With r2SCAN, we obtain for Pt4Ge (Cmmm) a modulus of elasticity in shear of 57 GPa and a Young's modulus of elasticity of 159 GPa.
With r2SCAN, we obtain for Mn5Ge (Cmmm) a modulus of elasticity in shear of 51 GPa and a Young's modulus of elasticity of 123 GPa.
Calculations on ZnGaSnBi3 (Imm2) with r²SCAN+rVV10 yield a modulus of elasticity in shear of 19 GPa and a Young's modulus of elasticity of 50 GPa.
With r2SCAN, we obtain for Mg18Zn8MnO27 (R-3m) a modulus of elasticity in shear of 103 GPa and a Young's modulus of elasticity of 259 GPa.
Calculations on Ag8Cu8Hg8MnGe7S32 (I-4) with r2SCAN yield a modulus of elasticity in shear of 19 GPa and a Young's modulus of elasticity of 53 GPa.
With r²SCAN+U, we obtain for A-site-ordered perovskite LaMn3Cr4O12 a modulus of elasticity in shear of 114 GPa and a Young's modulus of elasticity of 290 GPa.
Calculations on AgCuHgSiS4 (I-4) with r²SCAN+rVV10 yield a modulus of elasticity in shear of 21 GPa and a Young's modulus of elasticity of 58 GPa.
Calculations on Ti2AlSi3 (Amm2) with r2SCAN yield a modulus of elasticity in shear of 108 GPa and a Young's modulus of elasticity of 256 GPa.
Calculations on PbMgSnO3 (Pnma) (spin-restricted) with r2SCAN yield a modulus of elasticity in shear of 23.9 GPa and a Young's modulus of elasticity of 57 GPa.
With r²SCAN+rVV10, we obtain for Li2Ag2Zn (R-3m) a modulus of elasticity in shear of 25 GPa and a Young's modulus of elasticity of 67 GPa.
With r²SCAN+rVV10, we obtain for NiRh2Zn3 (P-3m1) a modulus of elasticity in shear of 77 GPa and a Young's modulus of elasticity of 205 GPa.
Calculations on K2PdS2 (Immm) with r2SCAN yield a modulus of elasticity in shear of 20 GPa and a Young's modulus of elasticity of 51 GPa.
With r2SCAN, we obtain for Pd4Sn (Cmmm) a modulus of elasticity in shear of 35 GPa and a Young's modulus of elasticity of 98 GPa.
With r2SCAN, we obtain for LiZn2Ga (Pmmn) a modulus of elasticity in shear of 36 GPa and a Young's modulus of elasticity of 89 GPa.
With r²SCAN+rVV10, we obtain for CuGa3As2Te2 (P-4m2) a modulus of elasticity in shear of 36 GPa and a Young's modulus of elasticity of 91 GPa.
Calculations on La6Ir3Ag (Cm) with r2SCAN yield a modulus of elasticity in shear of 14 GPa and a Young's modulus of elasticity of 36 GPa.